Task: estimate the DFT (r2SCAN) result for cubic MgRh3H [Pm-3m, #221].
Answer: r2SCAN λ⟨ω²⟩ with spin-orbit correction where applied 216 meV² and logarithmically averaged phonon energy ħω_log 19.1 meV

Q: What does DFT (r2SCAN) give for Ba3Nb4O12 [Im-3m]?
A: The r2SCAN λ⟨ω²⟩ with spin-orbit correction where applied is 493 meV² and the logarithmically averaged phonon energy ħω_log is 39.1 meV.

Q: What does DFT (r2SCAN) give for hexagonal Dy2NiAs2 [P63/mmc, #194]?
A: The r2SCAN λ⟨ω²⟩ with spin-orbit correction where applied is 56 meV², the r2SCAN logarithmically averaged phonon energy ħω_log, with the spin-orbit coupling correction if any is 11.7 meV and the thermodynamic critical field μ₀H_c(T = 0 K) is 0 mT.

Task: estimate the DFT (r2SCAN) result for δ-NiIn.
Answer: r2SCAN λ⟨ω²⟩ with spin-orbit correction where applied 61 meV² and r2SCAN logarithmically averaged phonon energy ħω_log, with the spin-orbit coupling correction if any 11.0 meV

Task: estimate the DFT (r2SCAN) result for tetragonal Nb5GaB2 [I4/mcm, #140].
Answer: r2SCAN λ⟨ω²⟩ with spin-orbit correction where applied 268 meV² and r2SCAN logarithmically averaged phonon energy ħω_log, with the spin-orbit coupling correction if any 24.2 meV

Task: estimate the Eliashberg theory (on r²SCAN's linear response, with PBEsol's spin-orbit correction) result for monoclinic HfZr2C2 [C2/c, #15].
Answer: r2SCAN λ⟨ω²⟩ with spin-orbit correction where applied 609 meV² and r2SCAN logarithmically averaged phonon energy ħω_log, with the spin-orbit coupling correction if any 27.6 meV

Q: What does DFT (r2SCAN) give for Sc4ZrN5 [Immm]?
A: The r2SCAN λ⟨ω²⟩ with spin-orbit correction where applied is 749 meV² and the r2SCAN logarithmically averaged phonon energy ħω_log, with the spin-orbit coupling correction if any is 45.8 meV.

Task: estimate the DFT (r2SCAN) result for Ti6C5 [C2/m].
Answer: r2SCAN λ⟨ω²⟩ with spin-orbit correction where applied 757 meV² and r2SCAN logarithmically averaged phonon energy ħω_log, with the spin-orbit coupling correction if any 49.4 meV

Task: estimate the Eliashberg theory (on r²SCAN's linear response, with PBEsol's spin-orbit correction) result for orthorhombic CsTl3Sn [Cmcm, #63].
Answer: r2SCAN λ⟨ω²⟩ with spin-orbit correction where applied 23 meV² and r2SCAN logarithmically averaged phonon energy ħω_log, with the spin-orbit coupling correction if any 5.1 meV

Task: estimate the DFT (r2SCAN) result for cubic perovskite BaNbO3 [Pm-3m, #221].
Answer: r2SCAN λ⟨ω²⟩ with spin-orbit correction where applied 474 meV², r2SCAN logarithmically averaged phonon energy ħω_log, with the spin-orbit coupling correction if any 38.2 meV and thermodynamic critical field μ₀H_c(T = 0 K) 0 mT

Task: estimate the DFT (r2SCAN) result for orthorhombic CaRhIn [Pnma, #62].
Answer: r2SCAN λ⟨ω²⟩ with spin-orbit correction where applied 59 meV² and r2SCAN logarithmically averaged phonon energy ħω_log, with the spin-orbit coupling correction if any 10.7 meV

Task: estimate the DFT (r2SCAN) result for tetragonal Ti2Al3 [P4/m, #83].
Answer: r2SCAN λ⟨ω²⟩ with spin-orbit correction where applied 246 meV² and r2SCAN logarithmically averaged phonon energy ħω_log, with the spin-orbit coupling correction if any 26.8 meV

Task: estimate the DFT (r2SCAN) result for tetragonal CaIn [I4/mmm, #139].
Answer: r2SCAN λ⟨ω²⟩ with spin-orbit correction where applied 56 meV², r2SCAN logarithmically averaged phonon energy ħω_log, with the spin-orbit coupling correction if any 10.4 meV and pair-breaking current density in the absence of defects 0.00 MA/cm²

Q: What does DFT (r2SCAN) give for hexagonal Y2NiP2 [P63/mmc, #194]?
A: The r2SCAN λ⟨ω²⟩ with spin-orbit correction where applied is 135 meV² and the logarithmically averaged phonon energy ħω_log is 19.9 meV.

Task: estimate the DFT (r2SCAN) result for rhombohedral ordered Zr0.5Ti0.5C [R-3m, #166].
Answer: r2SCAN λ⟨ω²⟩ with spin-orbit correction where applied 596 meV² and r2SCAN logarithmically averaged phonon energy ħω_log, with the spin-orbit coupling correction if any 43.0 meV

Q: What does DFT (r2SCAN) give for beta1-PdZn?
A: The r2SCAN λ⟨ω²⟩ with spin-orbit correction where applied is 44 meV² and the logarithmically averaged phonon energy ħω_log is 13.2 meV.

Task: estimate the DFT (r2SCAN) result for monoclinic Sc3SiSe2 [C2/c, #15].
Answer: r2SCAN λ⟨ω²⟩ with spin-orbit correction where applied 147 meV² and r2SCAN logarithmically averaged phonon energy ħω_log, with the spin-orbit coupling correction if any 23.0 meV

Q: What does Eliashberg theory (on r²SCAN's linear response, with PBEsol's spin-orbit correction) give for AgSnSe2 [R-3m]?
A: The r2SCAN λ⟨ω²⟩ with spin-orbit correction where applied is 73 meV² and the logarithmically averaged phonon energy ħω_log is 10.2 meV.

Task: estimate the DFT (r2SCAN) result for orthorhombic Ba3ZnIn [Cmcm, #63].
Answer: r2SCAN λ⟨ω²⟩ with spin-orbit correction where applied 20 meV² and logarithmically averaged phonon energy ħω_log 6.37 meV

Q: What does Eliashberg theory (on r²SCAN's linear response, with PBEsol's spin-orbit correction) give for tetragonal Hf2RhAu3 [P4mm, #99]?
A: The r2SCAN λ⟨ω²⟩ with spin-orbit correction where applied is 57 meV² and the logarithmically averaged phonon energy ħω_log is 7.4 meV.